DFT results

According to PBEsol with the coupling to phonons, Ti3As2Te2 (R-3m) has a Sommerfeld coefficient γ of 11.29 mJ/(mol K²).